Calculated properties

Formula & Space group & Functional & Result \\
\hline
C5H9N2O8Sm & C2221, No. 20 & r2SCAN+rVV10 & shortest N–H distance 1.02 Å; shortest H–C distance 1.09 Å; shortest C–O distance 1.25 Å; shortest Sm–O distance 2.34 Å \\
Rb2LaYSe4 & P2/m, No. 10 & r2SCAN+rVV10 & shortest Y–Se distance 2.90 Å; shortest La–Se distance 3.00 Å; shortest Rb–Se distance 3.39 Å \\
MgAg4Bi & F-43m & r²SCAN & shortest Ag–Ag distance 2.77 Å; shortest Ag–Bi distance 3.27 Å; shortest Mg–Ag distance 3.27 Å \\
Ga2Sn & P63/mmc & r²SCAN & shortest Ga–Ga distance 2.73 Å; shortest Ga–Sn distance 3.27 Å \\
La2AuGa7 & P-4m2, No. 115 & r²SCAN & shortest Ga–Ga distance 2.47 Å; shortest Au–Ga distance 2.60 Å; shortest La–Ga distance 3.34 Å \\
Mg5NiPd6 & Immm, No. 71 & r²SCAN & shortest Ni–Pd distance 2.65 Å; shortest Mg–Pd distance 2.66 Å \\
CsLaTiO4 & P21/m, No. 11 & r²SCAN & shortest Ti–O distance 1.78 Å; shortest La–O distance 2.39 Å; shortest Cs–O distance 2.94 Å \\
Co2ThPaO8 & I-4m2, No. 119 & r2SCAN+U & shortest Co–O distance 1.78 Å; shortest Pa–O distance 2.21 Å; shortest Th–O distance 2.32 Å \\
CaMnCoP2 & I-4m2, No. 119 & r²SCAN & shortest Co–P distance 2.27 Å; shortest Mn–P distance 2.27 Å; shortest Ca–P distance 3.09 Å \\
Rb3NbF6 & P-1, No. 2 & r²SCAN & shortest Nb–F distance 2.07 Å; shortest Rb–F distance 2.69 Å \\
LaCeBr6 & P-6, No. 174 & r2SCAN+U & shortest Ce–Br distance 3.08 Å; shortest La–Br distance 3.09 Å \\
Sr3PtZn2 & Pnma, No. 62 & r²SCAN & shortest Pt–Zn distance 2.60 Å; shortest Sr–Pt distance 3.15 Å \\
FeRh9Zn2 & P4/mmm, No. 123 & r²SCAN & shortest Fe–Rh distance 2.66 Å; shortest Rh–Rh distance 2.66 Å; shortest Rh–Zn distance 2.68 Å \\
Sc4Mg3Ga & P4/mmm & r²SCAN & shortest Sc–Ga distance 2.93 Å; shortest Sc–Mg distance 3.08 Å \\
CsTaN2 & I-42d, No. 122 & r²SCAN & shortest Ta–N distance 1.93 Å; shortest Cs–N distance 3.39 Å \\
C17H13NOS2 & P-1, No. 2 & r2SCAN+rVV10 & shortest C–H distance 1.08 Å; shortest C–O distance 1.22 Å; shortest C–C distance 1.35 Å; shortest C–N distance 1.36 Å; shortest C–S distance 1.65 Å \\
Cs3Cr2I9 & P63/mmc, No. 194 & r2SCAN+U+rVV10 & shortest Cr–I distance 2.69 Å; shortest Cs–I distance 3.96 Å \\
KV10S16 & P2/c, No. 13 & r²SCAN & shortest V–S distance 2.28 Å; shortest K–S distance 3.29 Å \\
HoPdIn & P-62m, No. 189 & r²SCAN & shortest Pd–In distance 2.75 Å; shortest Ho–Pd distance 2.99 Å \\
Sc2AgIn & P4/mmm & r²SCAN & shortest Sc–Ag distance 3.02 Å; shortest Sc–In distance 3.02 Å \\
SnV4Se8 & C2/m, No. 12 & r²SCAN & shortest V–Se distance 2.43 Å; shortest Sn–Se distance 2.83 Å \\
ScIr2Ga & Fm-3m & r²SCAN & shortest Ir–Ga distance 2.69 Å; shortest Sc–Ir distance 2.69 Å \\
Na2ZnP2O7 (disodium zinc pyrophosphate) & P42/mnm, No. 136 & r²SCAN & shortest P–O distance 1.50 Å; shortest Zn–O distance 1.93 Å; shortest Na–O distance 2.37 Å \\
GeVO4 & I-4, No. 82 & r2SCAN+U & shortest Ge–O distance 1.75 Å; shortest V–O distance 1.78 Å \\